According to hybrid DFT (HSE06), V_Al near the SiO$_{2}$/Al$_{0.25}$Ga$_{0.75}$N interface on the polar faces of Al$_{0.25}$Ga$_{0.75}$N (3.9 Å into Al$_{0.25}$Ga$_{0.75}$N from interface 2, N-polarity (000-1) face of Al$_{0.25}$Ga$_{0.75}$N touching SiO$_{2}$, 4 bonds to N) (remark: one site in one model; not converged with the cell's size; an unsure charge correction; this method missed its lab check) has a trap energy E$_{T}$ − E$_{v}$ in Al$_{0.25}$Ga$_{0.75}$N band-edge reference, vertical transition -2 → -3 of 2.93 eV, a Franck-Condon relaxation energy in charge state -3 after the vertical transition from -2 of 0.82 eV, a trap energy E$_{T}$ − E$_{v}$ in Al$_{0.25}$Ga$_{0.75}$N band-edge reference, vertical transition -3 → -2 of 1.48 eV, a Franck-Condon relaxation energy in charge state -2 after the vertical transition from -3 of 0.64 eV and a mass-weighted displacement ΔQ between charge states -2 and -3 of 2.2 amu^½ Å.